| crystal | space group | case | functional | remark | result |
|---|---|---|---|---|---|
| isolated Ru atom adsorbed at the B-type ledge of Co(0001) (triangular microfacet geometry) | - | - | transition-state theory on r²SCAN+rVV10 with RPBE's prefactor | this method missed its lab check on barriers; only a scale, as the barrier is under 3 kT | rate constant k(25 °C) per path for terrace hops 3.8e+11 s⁻¹; rate constant k(100 °C) per path for terrace hops 5.3e+11 s⁻¹; rate constant k(250 °C) per path for terrace hops 7.7e+11 s⁻¹; rate constant k(400 °C) per path for terrace hops 9.5e+11 s⁻¹ |
| wurtzite CdSe | - | point defect Si_{Se} | DFT-HSE06 | spin-orbit coupling matters here, and is left out | (+2/0) defect level above the top of the valence band 0.82 eV; (+2/0) defect level below the bottom of the conduction band 0.77 eV; (0/−1) defect level above the top of the valence band 1.15 eV; (0/−1) defect level below the bottom of the conduction band 0.43 eV |
| chlorine-terminated m-HfO₂(1̄11) with a Cl surface density of 9.2 nm⁻² | - | reaction Hf* + 4 Cl* + 2 CH3SH(g) → Hf vacancy + HfCl2(SCH3)2(g) + 2 HCl(g) at a top Hf atom (originally bonded to 4 O and 3 Cl), 1.31 nm² cell | ωB97M-V//r²SCAN+rVV10 | r2SCAN+rVV10 missed its lab check on which materials etch; includes the strain of a crowded layer; may include a rearrangement of the surface | overall ΔE per removed atom 3.18 eV |
| initially clean β-Si₃N₄(101̄0) surface after adsorption of 0.8 HCl molecules per nm² | - | 1.32 nm² cell | r²SCAN+rVV10 | a rebuilt layer, which a real surface needn't reach | mean Bader charge before modification of surface N bonded to 1 H of the added atoms -2.28 e; mean Bader charge of surface N bonded to 1 added H, after modification -2.03 e; mean interatomic distance, prior to modification, along the N–Si back bonds that stay intact, for surface N binding 1 added H 1.614 Å; mean bond distance from surface N carrying 1 added H to its back-bonded Si neighbors, intact bonds, after modification 1.695 Å |
| adsorbate-free InAs(110) | - | reaction Al(CH3)3(g) → Al(CH3)2* + CH3* (dissociative adsorption; Al(CH3)2 goes to the As atom and CH3 to the In atom) at two bonded surface atoms (bare In and bare As), 1.57 nm² cell | r²SCAN+rVV10 | not checked against measurements | ΔE_ads before reaction (negative if bound) -1.25 eV; ΔE_rxn from the separated reactants to the product -1.05 eV |
| gas-phase SiO(OH) fragmenting into Si(OH) and atomic oxygen | - | - | CCSD(T)//ωB97X-D3(BJ) | not checked against measurements | bond strength (BDE, 0 K) 5.65 eV |
| the reaction NiCp(NO)* + H* → Ni(NO)* + CpH* on Ni/Si-terminated NiSi(111) | - | - | optB88-vdW//rev-vdW-DF2 | this method puts whole depositions too far uphill | energy change of the surface reaction, each species adsorbed on its own -0.01 eV |
| clean Cu(111) surface | - | Hf atom (in Cl3Hf; bonded to 3 Cl, and to Cu of the surface) of the adsorbed product of the step HfCl4 → HfCl3* + Cl*, coverage 1.14 per nm² | r²SCAN ΔSCF on r²SCAN+rVV10 geometries | its lab check passed, but had no case like this; its calibration, in a metal, may not carry over; the product may have lower forms; less sure for a transition metal in a compound | Hf 4f7/2 core-level binding energy (CLBE, Fermi-level reference, aligned to one measured peak) 16.09 eV |
| an isolated pair of neutral Sr and Hg atoms | - | lowest electronic state found, relative to the separate atoms | scalar-relativistic r²SCAN | not checked against measurements | interatomic potential at 0.8 Å 684.8 eV; interatomic potential at 0.9 Å 420.7 eV; interatomic potential at 1 Å 263.9 eV; interatomic potential at 1.1 Å 169.8 eV; interatomic potential at 1.2 Å 111.7 eV; interatomic potential at 1.3 Å 74.88 eV |
| anatase TiO₂ | - | Mg_{Ti}-V_{O} associate, charge 0, atom: Ti with 5 O at 1.77 to 2.01 Å, 2.2 Å from the defect | r²SCAN ΔSCF | such values missed their lab check, which had only other elements | Ti 2p core-level shift relative to the perfect crystal -0.40 eV; initial-state Ti 2p binding-energy shift with respect to the pristine crystal -0.58 eV; ΔE_B(Ti 2p) due to final-state effects (vs. the pristine host) 0.18 eV |
| rutile SnO2 | P42/mnm | Ce on Sn's site, with the pure elements as reservoirs | r²SCAN with HSE06 band edges | not checked against measurements | formation energy with the Fermi level at midgap -4.08 eV; lowest-formation-energy charge state at midgap 0.00 e |
| ZrO₂(1̄11) (monoclinic, clean surface) | - | F atom (in C5HF6O2; bonded to C; one of 6 alike) of reacted hexafluoroacetylacetone (enol) (split into C5HF6O2 (on Zr) and H (on O)), coverage 0.75 per nm² | PBEsol ΔSCF on r²SCAN+rVV10 geometries | its lab check passed, but had no case like this; other products may be lower | F 1s BE (vs. E_vac of the adsorbate-free surface, one-point calibration to experiment) 693.17 eV |
| SiH₂CH₃/Mo(110) | - | - | rev-vdW-DF2 | - | shortest Si–Mo bond length between adsorbate and surface 2.54 Å; shortest H–Mo bond length between adsorbate and surface 1.86 Å; C-H bond length of the adsorbed species 1.10 Å; C-Si bond length of the adsorbed species 1.88 Å; Si-H bond length of the adsorbed species 1.72 Å |
| elementary step CCHCHCHCCC* → CCHCHCHC* + C2* on CoAl(110) with mixed Al/Co termination | - | - | harmonic transition-state theory on optB88-vdW//rev-vdW-DF2 | the same calculation in rev-vdW-DF2 missed its lab check on barriers | log10(k_f/s⁻¹) at 200 °C 9.6; log10(k_f/s⁻¹) at 300 °C 10.2; log10(k_f/s⁻¹) at 400 °C 10.6 |
| gas-phase reaction NbH(OEt)4 → Nb(OEt)3 + EtOH | - | - | PBE0-D3(BJ) | - | imaginary frequency of the transition state (absolute value) 1222 cm⁻¹; length of the Nb-H bond being cleaved at the first-order saddle point 1.862 Å; length of the Nb-O bond being cleaved at the first-order saddle point 2.141 Å; O-H distance of the forming bond at the TS 1.225 Å |
| gaseous Pd(CO) | - | name: carbonylpalladium | ωB97M-V//ωB97X-D3(BJ) | - | palladium 5s content of the orbital containing the added electron in the relaxed negative ion 54 %; carbon 2s content of the orbital containing the added electron in the relaxed negative ion 6 %; fraction of the excess-electron orbital not spanned by the occupied free-atom shells at the anion equilibrium geometry 36 %; RMS radius of the excess-electron orbital in the relaxed anion 2.7 Å |
| oxygen vacancy in amorphous indium–gallium–zinc oxide (In:Ga:Zn atomic ratio 1:2:1) | - | - | DFT-HSE06 | a learned potential made the glass; not checked against measurements; the RPA puts such levels lower in energy | standard deviation over samples of the +2/0 occupancy level, each charge at its most stable site 0.18 eV |
| gas-phase ion-pair formation e⁻ + PMe2(NCO) → PMe2⁺ + NCO⁻ + e⁻ | - | - | B2GP-PLYP-D3(BJ)//ωB97X-D3(BJ) | not checked against measurements | thermodynamic threshold (T = 0 K) 8.27 eV |
| Si(100)-(2×1) passivated with one Cl per dimer atom (two per dimer) | - | etch step (*Si)2SiCl2 + HCl(g) → (*Si)SiCl3 + *SiH (HCl breaking the Si-Si back bond; once the site has reacted with 1 HCl), 1.18 nm² cell | r²SCAN+rVV10 | not checked against measurements; includes the strain of a crowded layer | adsorption energy of the reactant in the initial state, negative when bound -0.19 eV; ΔE from the separated reactants to the product -0.63 eV |
| a-InGaZnO₄ | - | Ga atom (bonded to 4 O; 3.75 Å from the defect) at an O vacancy (charge +2; the missing O was bonded to 2 In and 1 Ga; nearest metals In at 2.3 Å, Ga at 2.9 Å, In at 3.0 Å, Ga at 3.7 Å and Ga at 3.8 Å) | LAK on r²SCAN geometries | such values missed their lab check; a learned potential made the glass | ⁷¹Ga quadrupole coupling constant (C_Q) -15.0 MHz |
| GaN | - | interstitial boron (Bᵢ) diffusion, path: the lowest for long-range travel within one plane, charge +3 | DFT-PBEsol | not checked against measurements | diffusion barrier 1.22 eV |
| bond scission of adsorbed CO₂ that gives CO* and O* on ruthenium (101̄1) | - | - | RPBE//rev-vdW-DF2 | the reactant is unbound in this method, so this means little | activation energy from the adsorbed reactant 0.11 eV |
| CO on Si-terminated RhSi(011) (MnP prototype, axes b < a < c) | - | - | optB88-vdW//rev-vdW-DF2 | the same calculation in rev-vdW-DF2 missed its lab check on binding energies | Gibbs free energy change on adsorption (harmonic) at 200 °C and 10 Pa -0.06 eV; Gibbs free energy change on adsorption (harmonic) at 300 °C and 10 Pa 0.18 eV; Gibbs free energy change on adsorption (harmonic) at 400 °C and 10 Pa 0.41 eV |
| H interstitial within a freestanding 2H-MoSe₂ monolayer | - | - | rev-vdW-DF2 | not checked against measurements | formation enthalpy of the neutral defect with respect to H₂(g) 1.28 eV |
| Ir | Fm3̄m, #225 | free-standing 0.68 nm thick (110) film, 5 atomic layers, with 9.5 N atoms/nm² adsorbed in an ordered layer on the top face, 300 K, current along [001] | DFT-r2SCAN | not checked against measurements; the adsorbed layer is unstable against desorbing as molecules | width-normalized ballistic conductance 8.25 G₀/nm; ballistic conductance per unit cross-sectional area 0.938 ×10¹⁵ S/m²; ballistic conductance per area normalized to the bulk value 0.464; fraction of bulk conductivity at the same constant scattering time 0.173 |
| transition state for the gas-phase addition reaction MoO₂F₂ + HCl → MoO(OH)ClF₂ | - | singlet path | ωB97X-D3(BJ) | - | breaking H–Cl bond length 1.62 Å; Mayer bond order for the H-Cl bond being cleaved 0.43; distance between the Mo and Cl atoms of the bond being made 2.70 Å; Mayer bond order of the incipient Mo···Cl bond 0.55; distance between the H and O atoms of the bond being made 1.18 Å; Mayer bond order of the incipient H···O bond 0.48 |
| cyclo[CCCHCHCH] adsorbed on Al-terminated RuAl(100) precovered with 5.6 Cl per nm² | - | 1.07 nm² cell | RPBE//rev-vdW-DF2 | the same calculation in rev-vdW-DF2 missed its lab check on clean surfaces; the layer rearranges into a higher form than its reference, and a lower one may exist; the search may have missed a lower arrangement of the layer | formation energy referenced to gas-phase CH₄ and H₂ 7.82 eV; adsorption energy penalty vs. the clean surface (positive = weaker binding) 0.98 eV |
| aqueous cleavage of the Si-O bond of SiF-O at a corner of the cage Si4O6, whose other corners bear H (a cluster model of SiO2) by HF with H3O⁺ | - | 3 further explicit waters, etchant at 1 mol/L, its parts already together, associative path | B3LYP-D4/C-PCM | this method missed its lab check | G(top) − G(bottom) at 25 °C for the two points that set the ωB97M-V barrier 38.1 kJ/mol |
| anatase TiO₂ supercell of 16 formula units with 1 Al and 1 V substituting for Ti | - | lowest arrangement found, stress-free, space group P1 | DD-PBE0 on r²SCAN+rVV10 geometries | not checked against measurements | theoretical VBM–CBM gap 3.1 eV |
| Ge–H bond-breaking reaction between the HF₂⁻ anion and the Ge model cluster GeH₂(GeH₃)-H with water as solvent | - | 3 further explicit waters, etchant at 1 mol/L, direct path with no adduct | r²SCAN-D4/SMD//B3LYP-D4 | this method missed its lab check; ωB97M-V's barriers for Ge and SiGe are far above those from measured etch rates | largest free energy barrier at 25 °C measured from the reactants or any preceding minimum 119.8 kJ/mol; log10(k_Eyring/s⁻¹) per bond at 25 °C with 1 mol/L etchant -8.2 |
| aqueous half-reaction [Co(HO2)(H2O)5]²⁺ + e⁻ ⇌ [Co(HO2)(H2O)5]⁺ | - | ligand, in any protonation state: peroxide | r²SCAN-D4/SMD//B3LYP-D4 with no outer waters and a literature proton hydration energy | the same calculation in ωB97M-V/SMD missed its lab check; the method's mean absolute error on like measurements is 0.26 V; a ligand is largely a radical, so the oxidation state is only formal | standard reduction potential vs. SHE 0.97 V |
| 4H-SiC | - | V_{Si}-Oᵢ associate, 4H polytype, charge +1, spin 1/2, on the hexagonal site of Si, about Cs symmetry, nucleus: Si with 4 C at 1.88 to 1.89 Å, 4.59 Å from the atom with the most spin | DFT-HSE06 | a lower, rearranged state exists; the isotropic part lacks core polarization | ²⁹Si HFC A_xx (principal value of smallest magnitude) -4.76 MHz; intermediate-magnitude principal value of the ²⁹Si hyperfine tensor -4.89 MHz; ²⁹Si principal hyperfine coupling constant of largest magnitude -8.66 MHz |